First-principles data

We ran PBEsol+DMFT on eta-Mn3N2 (I4/mmm) (-1.6% uniaxial strain along [001]) and found that its largest long-lived d-shell local moment in the paramagnetic state is 4.167 Bohr magnetons and its maximum equal-time d-shell moment is 4.276 Bohr magnetons.
We ran HSEsol+SOC on monoclinic Sc6Sn2SiTe3 (#12) (under 2 GPa pressure) and found that its electronic density of states near the Fermi level (within about 0.4 eV) is 0.178 states/eV per atom.
When orthorhombic MgAgTe2 (#38) is calculated with DFT-HSE06 (remark: doubtful: it relaxed to a cell whose proportions differ from the given one's by over 8%), the computed band gap is 0.00 eV.
We ran WC on tetragonal MgPbSSe (#123) and found that its minimum optical phonon frequency ω_min at the Γ point (imaginary modes negative) is -101.8 cm-1.
We ran HSE06+D3(BJ) on rhombohedral AgYTe2 (#160) and found that its formation energy per atom is -0.78 eV/atom.
When tetragonal Li2MgGeTe4 (#82) is calculated with DFT-PBEsol, the minimum optical phonon frequency ω_min at the Γ point (imaginary modes negative) is 35.29 cm-1, the relative permittivity εr (electronic contribution, averaged over directions) is 7.135 and the isotropically averaged refractive index n(λ → ∞) is 2.671.
When trigonal Co2AlSi2 (#164) (+2% (0001) biaxial strain) is calculated with DFT-PBEsol, the minimum optical phonon frequency ω_min at the Γ point (imaginary modes negative) is 197.9 cm-1.
We ran DFT-r2SCAN on rhombohedral ZrSeH2 (#160) and found that its formation energy per atom is -0.93 eV/atom.
When KPS (P21/m) is calculated with DFT-r2SCAN, the formation energy per atom is -0.78 eV/atom.
When tetragonal Nb3Mo (#123) is calculated with DFT-HSE06, the computed band gap is 0.00 eV.
When monoclinic Sr3Zn2P4 (#12) is calculated with DFT-PBEsol, the mean atomic volume is 22.1 Å3/atom.
When SrSiF6 (R-3) is calculated with DFT-HSE06 (remark: doubtful: it includes the strain energy of another functional's geometry), the formation energy per atom is -3.66 eV/atom.
We ran r2SCAN+SOC on tetragonal HfTiCN (#109) and found that its computed band gap is 0.00 eV.
We ran MS-PBEl on tetragonal SrPt2B2C (#139) and found that its mean atomic volume is 13.4 Å3/atom.
We ran DFT-HSE06 on Co2PdPt5 (I4/mmm) (+2.4% uniaxial strain along [001]) and found that its computed band gap is 0.00 eV.
When hexagonal Zn2WMoN4 (#187) is calculated with DFT (LDA) (remark: doubtful: the gap is so narrow that the bands may be inverted), the hole effective mass mh* harmonically averaged over directions is 0.739 m0.
We ran DFT-HSE06 on ZrNi4Au (F-43m) (remark: without LO-TO splitting) and found that its top zone-centre optical mode is 365 cm-1.
When trigonal Be2CdZn3Se6 (#156) is calculated with DFT-PBEsol, the compression modulus is 65 GPa.
We ran PET-OMat-S (machine-learned potential) on rhombohedral Pb2CdSnS4 (#166) and found that its mean atomic volume is 24.9 Å3/atom.
We ran MACE-MPA-0 (machine-learned potential) on tetragonal Y3Ag (#123) and found that its mean atomic volume is 28.7 Å3/atom.
We ran DFT-HSE06 on tetragonal Li2MnSnSe4 (#82) and found that its net spin moment is 0.00 μB/atom.
We ran DFT-PBEsol on rhombohedral KInCl3 (#146) (-1% (0001) biaxial strain) and found that its minimum optical phonon frequency ω_min at the Γ point (imaginary modes negative) is 54.83 cm-1, its relative permittivity εr (electronic contribution, averaged over directions) is 3.569 and its isotropically averaged refractive index n(λ → ∞) is 1.889.
When AlB2-type yttrium diboride is calculated with SCAN, the electronic density of states near the Fermi level (within about 0.4 eV) is 0.295 states/eV per atom.
We ran mBJ on monoclinic scandium dioxide (ScO2) (#12) (-1.5% [100] uniaxial strain) and found that its computed smallest direct gap is 4.947 eV.